With RPBE//rev-vdW-DF2, we obtain for CH3CH2I adsorbed on Ru(0001) precovered with 1.9 (EtCp) per nm² (1.59 nm² cell) (remark: the same calculation in rev-vdW-DF2 missed its lab check on clean surfaces; the clean surface's cell may differ in width) a change in adsorption energy relative to the clean surface (positive = weaker binding) of 0.38 eV.
With RPBE//rev-vdW-DF2, we obtain for H2 on O-precovered Mo(110) (8.0 O/nm²) (surface cell area 1.12 nm²) (remark: the same calculation in rev-vdW-DF2 missed its lab check on clean surfaces; it may split as it lands; it binds differently on the clean surface) a change in adsorption energy relative to the clean surface (positive = weaker binding) of 0.22 eV.
Calculations on H* on Ir(111) with 23.6 pre-adsorbed B* per nm² (surface cell area 1.61 nm²) with rev-vdW-DF2 (remark: this method missed its lab check on clean surfaces; the search may have missed a lower arrangement of the layer; the clean surface's cell may differ in width) yield a change in adsorption energy relative to the clean surface (positive = weaker binding) of -0.26 eV.